Computed values

1. TaWSe4 (space group P-6m2), S_{Se} (next to 3 W), 1 out of 16: PET-OMat-S (machine-learned potential) (remark: doubtful: it includes the strain energy of another functional's geometry) substitutional energy -0.3 eV
2. TaNb2CN2 (space group C2), P substituting for C, under +2.4% of biaxial strain in the (100) plane (on the ordered crystal's own axes), 1 in 4: DFT (LDA) substitutional energy 0.2 eV